Computed values

| crystal | space group | case | measured | theory | remark | result |
|---|---|---|---|---|---|---|
| SrAl2HfO6 | P4/mmm, #123 | - | - | DFT (PBEsol) | doubtful | harmonic average of the effective mass of holes over crystal directions 1.700 m_e |
| PbY2Ta2O9 | I4/mmm, #139 | under an applied pressure of 4 GPa | - | DFT (r2SCAN) | - | harmonic average of the effective mass of holes over crystal directions 0.851 m_e |
| TiO2 (titanium dioxide) | P4_2/nmc, #137 | - | TiO2 (anatase, I41/amd): hole mass = 0.8 m_e (298 K) | DFT (PBEsol) | doubtful | harmonic average of the effective mass of holes over crystal directions 1.125 m_e |
| BiBr (bismuth monobromide) | C2/m, #12 | cell parameters taken from BiI | - | DFT-LDA | doubtful: the gap is so narrow that the bands may be inverted | harmonic average of the effective mass of holes over crystal directions 0.270 m_e |
| monoclinic HfO2 | P21/c | +4.5% biaxial strain in the (001) plane, other dimensions held | - | vdW-DF-cx | - | harmonic average of the effective mass of holes over crystal directions 2.250 m_e |
| PbGeO2 | Cm, #8 | under an applied pressure of 2 GPa | - | rev-vdW-DF2 | - | harmonic average of the effective mass of holes over crystal directions 2.683 m_e |
| SnO2 (tin dioxide) | P4_2/nmc, #137 | - | - | DFT (PBEsol) | doubtful | harmonic average of the effective mass of holes over crystal directions 1.051 m_e |
| SrTiO3 (strontium titanate) | Pm-3m, #221 | cell parameters taken from SrSnO3 | - | AM05 | doubtful | harmonic average of the effective mass of holes over crystal directions 1.255 m_e |
| ordered In0.5GaAl0.5O3 | R3, #146 | (0001) plane strained biaxially by -0.5% | - | PW91 | doubtful | harmonic average of the effective mass of holes over crystal directions 1.610 m_e |
| SiO2 | Cc | - | - | DFT (r2SCAN) | doubtful | harmonic average of the effective mass of holes over crystal directions 2.490 m_e |
| PbBr2 | - | sheet | - | DFT (PBEsol) | doubtful | harmonic average of the effective mass of holes over crystal directions 2.387 m_e |
| Y4InN5 | Immm, #71 | - | - | DFT (PBEsol) | - | harmonic average of the effective mass of holes over crystal directions 0.488 m_e |
| Ga4Al3P7 | R3m | - | - | DFT (PBEsol) | - | harmonic average of the effective mass of holes over crystal directions 0.276 m_e |
| ScCu3Se3 | R-3 | at 5 GPa | - | DFT (PBEsol) | - | harmonic average of the effective mass of holes over crystal directions 0.273 m_e |
| ordered In0.5Al0.5ScO3 | R3, #146 | (0001) plane strained biaxially by +1% | - | DFT-LDA | doubtful | harmonic average of the effective mass of holes over crystal directions 1.439 m_e |
| ordered SnGe0.5Si1.5N4 | Pm, #6 | (010) plane strained biaxially by -3%, remaining dimensions unchanged | - | DFT (PBE) | doubtful | harmonic average of the effective mass of holes over crystal directions 1.828 m_e; E_strained − E_unstrained 26.06 meV per atom |